Simulation summary

4H-silicon carbide, nearest-neighbor F_i–Si_C pair, C k-site, spin moment 1 μB at q = +2, 0 μB at q = +1, not the ground-state structure at q = +1 but a metastable one | r2SCAN meta-GGA (remark: one charge is never the lowest (negative U); the carrier changes its orbital on the way; one charge would lose its carrier to a band; from an extrapolated curve; such barriers missed their lab check, and real ones can be far lower) | electron capture barrier Eb (classical, CCD, initial charge state q = +2): 0.89 eV
carbon (Fd-3m), S_C, net magnetization 0 μB (q = 0), 1 μB (q = -1) | r2SCAN meta-GGA (remark: a lower electronic state was found; one charge would lose its carrier to a band; such barriers missed their lab check, and real ones can be far lower) | electron capture barrier Eb (classical, CCD, initial charge state q = 0): 0.09 eV | Marcus barrier for electron capture in charge state 0: 0.09 eV
rutile TiO2 (P42/mnm), Fe on Ti's site, net spin 5 μB at charge -1 and 4 μB at charge -2 | HSE06 hybrid DFT (remark: the carrier changes its orbital on the way; depends on the cell's size; from an extrapolated curve; such barriers missed their lab check, and real ones can be far lower) | electron capture barrier Eb (classical, CCD, initial charge state q = -1): 0.00 eV
m-zirconia, Ag_Zr, net magnetization 1 μB (q = 0), 0 μB (q = -1) | DD-r2SCAN (remark: one charge is never the lowest (negative U); the same atoms are lower as another defect; the host also self-traps holes; from an extrapolated curve; such barriers missed their lab check, and real ones can be far lower) | classical hole trapping barrier from configuration-coordinate potential energy curves, defect charge -1 before capture: 0.01 eV
gallium arsenide, Rh_i, net magnetization 2 μB (q = +1), 1 μB (q = 0) | HSE06 hybrid DFT (remark: from an extrapolated curve; such barriers missed their lab check, and real ones can be far lower) | classical hole trapping barrier from configuration-coordinate potential energy curves, defect charge 0 before capture: 0.38 eV
α-alumina (R-3c), Ta_Al, net spin moment: 1 μB for charge -3, 0 μB for charge -4, metastable defect configuration for charge -4 | r2SCAN meta-GGA (remark: one charge is never the lowest (negative U); one charge would lose its carrier to a band; such barriers missed their lab check, and real ones can be far lower) | electron capture barrier Eb (classical, CCD, initial charge state q = -3): 0.43 eV | Marcus barrier for electron capture in charge state -3: 0.42 eV
gallium nitride, nearest-neighbor H_i–Sn_Ga pair, net spin moment: 1 μB for charge +1, 0 μB for charge 0, metastable defect configuration for charge 0 | r2SCAN meta-GGA (remark: one charge is never the lowest (negative U); from an extrapolated curve; such barriers missed their lab check, and real ones can be far lower) | electron capture barrier Eb (classical, CCD, initial charge state q = +1): 0.00 eV
β-gallium oxide (C2/m), nearest-neighbor V_O–Ti_Ga pair, Ga site with 6 O neighbours at a mean 2.00 Å and O site with 3 Ga neighbours at a mean 1.87 Å, magnetic moment 0 μ_B at q = +1 and 1 μ_B at q = 0 | r2SCAN meta-GGA (remark: the pair isn't bound at some charges; from an extrapolated curve; such barriers missed their lab check, and real ones can be far lower) | electron capture barrier Eb (classical, CCD, initial charge state q = +1): 0.14 eV | Marcus barrier for electron capture in charge state +1: 0.14 eV
gallium phosphide, Mo_Ga, net magnetization 1 μB (q = 0), 0 μB (q = -1) | r2SCAN meta-GGA (remark: such barriers missed their lab check, and real ones can be far lower) | electron capture barrier Eb (classical, CCD, initial charge state q = 0): 1.22 eV | Marcus barrier for electron capture in charge state 0: 1.22 eV
zincblende SiGe, nearest-neighbor V_Si–Sb_Si pair, chemically ordered alloy, total spin moment of 0 μ_B in the +1 charge state and 1 μ_B in the 0 charge state | HISS (remark: the same atoms are lower as another defect; a lower electronic state was found; the spin is unsure; from an extrapolated curve; such barriers missed their lab check, and real ones can be far lower) | electron capture barrier Eb (classical, CCD, initial charge state q = +1): 1.11 eV | classical hole trapping barrier from configuration-coordinate potential energy curves, defect charge 0 before capture: 0.20 eV
zinc-blende ZnSe (F-43m), Au on Zn's site, net spin 1 μB at charge 0 and 0 μB at charge -1 | HSE06 hybrid DFT (remark: such barriers missed their lab check, and real ones can be far lower) | electron capture barrier Eb (classical, CCD, initial charge state q = 0): 2.40 eV | non-radiative hole-capture barrier by Marcus theory, starting from charge state -1: 0.27 eV
HfZrO4 (Pc), interstitial N, net spin 0 μB at charge +5 and 1 μB at charge +4, in a metastable form at charge +5 | r2SCAN meta-GGA (remark: one charge is never the lowest (negative U); an unsure charge correction; one charge would lose its carrier to a band; a lower structure may be missing; the host also self-traps holes; such barriers missed their lab check, and real ones can be far lower) | classical hole trapping barrier from configuration-coordinate potential energy curves, defect charge +4 before capture: 0.63 eV
zinc oxide, nearest-neighbor H_i–Si_Zn pair, net magnetization 1 μB (q = +2), 0 μB (q = +1) | DD-r2SCAN (remark: one charge is never the lowest (negative U); the pair isn't bound at some charges; from an extrapolated curve; such barriers missed their lab check, and real ones can be far lower) | classical hole trapping barrier from configuration-coordinate potential energy curves, defect charge +1 before capture: 0.00 eV
alpha-quartz silica (P3221), nearest-neighbor V_O–F_O pair, net spin moment: 0 μB for charge +3, 1 μB for charge +2, metastable defect configuration for charge +2 | r2SCAN meta-GGA (remark: one charge is never the lowest (negative U); the pair isn't bound at some charges; an unsure charge correction; one vibration describes it poorly; such barriers missed their lab check, and real ones can be far lower) | classical hole trapping barrier from configuration-coordinate potential energy curves, defect charge +2 before capture: 0.00 eV
InGaZnO4 (P2/m), Si on Ga's site next to a vacancy of In, with its cations ordered, on the In site with 6 O neighbours at a mean 2.19 Å, net spin 1 μB at charge -1 and 0 μB at charge -2 | DD-r2SCAN (remark: from an extrapolated curve; such barriers missed their lab check, and real ones can be far lower) | classical hole trapping barrier from configuration-coordinate potential energy curves, defect charge -2 before capture: 0.14 eV
zinc telluride, H_i, net magnetization 0 μB (q = +1), 1 μB (q = 0) | DD-r2SCAN (remark: one charge is never the lowest (negative U); from an extrapolated curve; such barriers missed their lab check, and real ones can be far lower) | electron capture barrier Eb (classical, CCD, initial charge state q = +1): 0.01 eV
silicon, O_Si, net magnetization 1 μB (q = +1), 0 μB (q = 0) | r2SCAN meta-GGA (remark: it has rearranged away from the named sites; a lower electronic state was found; one charge would lose its carrier to a band; such barriers missed their lab check, and real ones can be far lower) | classical hole trapping barrier from configuration-coordinate potential energy curves, defect charge 0 before capture: 0.14 eV
C-type yttrium oxide, V_Y, at the Y site with 6 O neighbors (average distance 2.28 Å), spin moment 0 μB in the -1 charge state and 1 μB in the -2 charge state, with the -1 charge state in a metastable structure | HSE06 hybrid DFT (remark: one charge is never the lowest (negative U); a lower electronic state was found; one charge would lose its carrier to a band; the host also self-traps holes; such barriers missed their lab check, and real ones can be far lower) | classical hole trapping barrier from configuration-coordinate potential energy curves, defect charge -2 before capture: 0.24 eV | non-radiative hole-capture barrier by Marcus theory, starting from charge state -2: 0.23 eV
h-BN (P63/mmc), O on N's site, net spin 0 μB at charge +1 and 1 μB at charge 0 | r2SCAN meta-GGA (remark: such barriers missed their lab check, and real ones can be far lower) | classical hole trapping barrier from configuration-coordinate potential energy curves, defect charge 0 before capture: 1.35 eV
beta-silicon nitride (P63/m), nearest-neighbor C_Si–C_Si pair, net spin moment: 0 μB for charge -2, 1 μB for charge -3, metastable defect configuration for charge -2 | HISS (remark: it has rearranged away from the named sites; one charge is never the lowest (negative U); the carrier changes its orbital on the way; one vibration describes it poorly; from an extrapolated curve; such barriers missed their lab check, and real ones can be far lower) | electron capture barrier Eb (classical, CCD, initial charge state q = -2): 0.17 eV
A-type lanthanum oxide, Ge_La, net magnetization 0 μB (q = +1), 1 μB (q = 0) | HSE06 hybrid DFT (remark: one charge is never the lowest (negative U); from an extrapolated curve; such barriers missed their lab check, and real ones can be far lower) | electron capture barrier Eb (classical, CCD, initial charge state q = +1): 0.03 eV | Marcus barrier for electron capture in charge state +1: 0.05 eV
aluminum nitride, nearest-neighbor V_N–Ge_Al pair, net magnetization 1 μB (q = +1), 0 μB (q = 0) | DD-r2SCAN (remark: such barriers missed their lab check, and real ones can be far lower) | electron capture barrier Eb (classical, CCD, initial charge state q = +1): 0.96 eV | Marcus barrier for electron capture in charge state +1: 0.91 eV
rutile germanium dioxide (P42/mnm), Hg_Ge, net magnetization 1 μB (q = +1), 2 μB (q = 0) | r2SCAN meta-GGA (remark: one charge would lose its carrier to a band; the carrier changes its orbital on the way; such barriers missed their lab check, and real ones can be far lower) | electron capture barrier Eb (classical, CCD, initial charge state q = +1): 0.79 eV | classical hole trapping barrier from configuration-coordinate potential energy curves, defect charge 0 before capture: 0.20 eV
sinoite (disilicon dinitride oxide), F_O, net magnetization 0 μB (q = +1), 1 μB (q = 0) | HSE06 hybrid DFT (remark: one charge is never the lowest (negative U); one vibration describes it poorly; such barriers missed their lab check, and real ones can be far lower) | classical hole trapping barrier from configuration-coordinate potential energy curves, defect charge 0 before capture: 1.01 eV